First-principles data

tetragonal La3Co2B2N3 (I4/mmm, tetragonal), (101) surface plane, Co-terminated, with B beneath; r2SCAN; work function φ: 3.22 eV
orthorhombic Y7Ru2Te2 (Imm2, orthorhombic), (011) surface plane, Y-terminated, with Y and Te beneath; r2SCAN; work function φ: 2.85 eV
C1b MnNiSb, (111) surface plane, Sb-terminated, with Ni beneath; r2SCAN; work function φ: 4.81 eV
V (Im-3m), (211) surface, ending in V over V; r2SCAN; work function φ: 3.93 eV; vs experiment: V (Im-3m): work function 4.4 eV